## diamond cubic Si, S_Si-Al_Si complex, charge 0, spin 1/2, about Cs symmetry, nucleus: Si with 4 Si at 2.35 to 2.36 Å, 5.78 Å from the atom with the most spin
PBEsol on HSE06 geometries results
Voronoi spin population of the atom: 0.013 electrons

## low quartz (SiO2), F_O-Al_Si complex, charge +1, spin 1/2, about C1 symmetry, nucleus: Si with 4 O at 1.60 to 1.63 Å, 3.65 Å from the atom with the most spin
DD-PBE0 on HSE06 geometries results
remark: HSE06, which gave the structure, may spread the hole too far
Voronoi spin population of the atom: -0.003 electrons

## monoclinic HfO2 (P21/c), N on O's site next to a vacancy of O, charge 0, spin 1/2, on the O site with 4 Hf at a mean 2.20 Å and the O site with 3 Hf at a mean 2.08 Å, about C1 symmetry, nucleus: Hf with 5 O at 2.07 to 2.17 Å and 1 N at 2.12 Å, 4.1 Å from the atom with the most spin
PBEsol on HSE06 geometries results
Voronoi spin population of the atom: 0.170 electrons

## 4H-SiC, V_Si, 4H polytype, charge -3, spin 1/2, on the quasi-cubic site of Si, about Cs symmetry, nucleus: Si with 4 C at 1.83 to 1.91 Å, 1.83 Å from the atom with the most spin, mean of 2 alike
r2SCAN on HSE06 geometries results
Voronoi spin population of the atom: 0.003 electrons

## β-Si3N4, V_N-P_Si complex, charge -1, spin 1/2, on the N site with 3 Si at a mean 1.74 Å, about C1 symmetry, nucleus: Si with 3 N at 1.80 to 1.81 Å, 2.69 Å from the atom with the most spin
PBEsol on HSE06 geometries results
remark: this charge is never the stable one
Voronoi spin population of the atom: 0.190 electrons